## Cs$_2$NbCl$_4$I$_2$(1 0 0) surface (I4/mmm), slab thickness = 15.4 Å
HSE06 results
computed VBM–CBM gap: 0.00 eV

## manganese (Mn) (P6$_3$/mmc), (0001) slab, slab thickness = 9.9 Å
HSE06 results
computed VBM–CBM gap: 0.00 eV
measured: bulk Mn (β, P4132): band gap = 0 eV (metallic, no gap)

## BaCu2Al, (10-10) film, about 7 Å thick (on the ordered crystal's own axes), with Ag for the outermost Cu
HSE06 results
computed VBM–CBM gap: 0.00 eV

## SrMgLaIn(1 1 0) surface (P4mm), slab thickness = 8.4 Å
MVS results
computed VBM–CBM gap: 0.00 eV

## Ag$_2$Al(0 0 1) surface (C2/c), slab thickness = 9.2 Å
PBEsol results
computed VBM–CBM gap: 0.00 eV

## rhombohedral neodymium oxyfluoride
HSE06 results
computed VBM–CBM gap: 5.04 eV

## Hf3Co2Au3 (P-62m)
r²SCAN results
computed VBM–CBM gap: 0.00 eV

## Ba$_2$CaCu$_2$ZnO$_6$ (P4/mmm)
PBEsol results
computed VBM–CBM gap: 0.00 eV

## beta-calcium nitride(10$\bar{1}$0) surface, slab thickness = 5.3 Å
HSE06 results
computed VBM–CBM gap: 0.55 eV
measured: bulk Ca3N2 (α, anti-bixbyite, Ia-3): band gap = 1.55 eV

## Ta$_2$CrFe$_3$ (R$\bar{3}$m)
AM05 results
computed VBM–CBM gap: 0.00 eV

## RbKN4 (C2/m)
HSE06 results
computed VBM–CBM gap: 0.00 eV

## ordered Al$_{0.625}$In$_{0.125}$Ga$_{0.25}$Te$_{0.25}$Se$_{0.75}$ (Pm)
HSE06+D3(BJ) results
computed VBM–CBM gap: 1.20 eV